{"formula": "Ag₃SbF₁₂", "sg": "P1̄, triclinic", "xc": "PBEsol+U", "remark": "without LO-TO splitting", "highest-frequency Γ mode without LO–TO splitting [cm^-1]": 653}
{"formula": "CuBaAs", "sg": "P6̄m2, hexagonal", "case": "hole transport", "xc": "r²SCAN + SOC", "remark": "The undoped crystal's own electrons and holes change the coefficient by 10 μV/K or more up to 10¹⁸ per cm³ at 300 K, up to 10¹⁹ at 600 K and up to 10²⁰ at 900 K, and the second set's often at heavier doping and lower temperature too. Those values hang on the gap, and on giving electrons and holes the same relaxation time. r2SCAN usually makes a gap too narrow. HSE06 gives these bands a gap of 0.55 eV", "Seebeck coefficient at 600 K and a carrier concentration of 1e+18 cm⁻³ [μV K⁻¹]": 108, "Seebeck coefficient at 600 K and a carrier concentration of 1e+19 cm⁻³ [μV K⁻¹]": 125, "Seebeck coefficient at 600 K and a carrier concentration of 1e+20 cm⁻³ [μV K⁻¹]": 132, "Seebeck coefficient at 600 K and a carrier concentration of 1e+21 cm⁻³ [μV K⁻¹]": 50}
{"formula": "ordered GeSe₁.₅S₀.₅", "sg": "Cm, monoclinic", "xc": "r²SCAN and r²SCAN+rVV10", "max. polar LO freq. [cm^-1]": 415}
{"formula": "Ba2YInS5", "sg": "Cmc21", "case": "at 300 K", "xc": "r²SCAN+rVV10", "size of cubic forces relative to harmonic forces in per cent for classical thermal motion": 20, "four-phonon percentage of the total scattering rate of heat-carrying phonons": 6, "percentage contribution of tunneling to thermal conductivity": 6}
{"formula": "SnLi₂Se₃", "sg": "Cc, monoclinic", "xc": "r²SCAN and r²SCAN+rVV10", "high-frequency dielectric constant ε∞": 5.20, "ionic part of the relative permittivity": 2.83, "refractive index": 2.28, "birefringence δ": 0.110, "reflectivity below the band gap": 0.152, "high-frequency polarizability α∞ [Å³ per formula unit]": 21.1}
{"formula": "luzonite-type In₀.₇₅Ga₀.₂₅As", "sg": "P4̄3m, cubic", "case": "electron transport", "xc": "HSE06 + SOC", "Seebeck coefficient at 600 K and a carrier concentration of 1e+18 cm⁻³ [μV K⁻¹]": -181, "Seebeck coefficient at 600 K and a carrier concentration of 1e+19 cm⁻³ [μV K⁻¹]": -68}
{"formula": "Bi₂ErO₄Cl", "sg": "P4/mmm, tetragonal", "case": "electron transport", "xc": "r²SCAN + SOC", "Seebeck coefficient at 600 K and a carrier concentration of 1e+18 cm⁻³ [μV K⁻¹]": -437, "Seebeck coefficient at 600 K and a carrier concentration of 1e+19 cm⁻³ [μV K⁻¹]": -245, "Seebeck coefficient at 600 K and a carrier concentration of 1e+20 cm⁻³ [μV K⁻¹]": -89}
{"formula": "ordered Cd₀.₅Zn₀.₅GeAs₂", "sg": "I4̄, tetragonal", "xc": "HSE06 + SOC", "intrinsic carrier concentration at 600 K [per cm³]": 6.8e+15, "intrinsic carrier concentration at 900 K [per cm³]": 1.5e+17}